Computed values

Task: estimate the r2SCAN result for a Ga atom (bonded to 4 O; 3.00 Å from the defect) at interstitial H (charge -1; as H on metal; nearest metals Zn at 1.7 Å, Zn at 1.7 Å, Ga at 2.6 Å, Ga at 3.0 Å and Zn at 3.4 Å) in amorphous Ga-Zn oxide (Ga:Zn = 1:1) (remark: not checked against measurements; a learned potential made the glass; the structure isn't a minimum in HSE06; usually not the lowest form at this charge; without the cell's charged background, about 0.2 eV higher per unit of positive charge; with the core hole its sign may differ).
Answer: Ga 1s binding energy shift without final-state effects, relative to the Ga average in the defect-free film 0.40 eV and defect-induced initial-state shift in the Ga 1s binding energy of the same atom -0.02 eV

Q: What does r2SCAN give for a Ga atom (bonded to 4 O; 3.52 Å from the defect) at an O vacancy (charge +2; the missing O was bonded to 1 Ga and 2 Zn; nearest metals Ga at 2.2 Å, Zn at 2.4 Å, Zn at 2.6 Å, Ga at 3.2 Å and Ga at 3.5 Å) in a-InGaZnO (In:Ga:Zn = 1:4:1) (remark: not checked against measurements; a learned potential made the glass; includes a lasting rearrangement of the glass; without the cell's charged background, about 0.2 eV higher per unit of positive charge; with the core hole its sign may differ)?
A: The Ga 1s binding energy shift without final-state effects, relative to the Ga average in the defect-free film is 0.00 eV and the defect-induced initial-state shift in the Ga 1s binding energy of the same atom is 0.11 eV.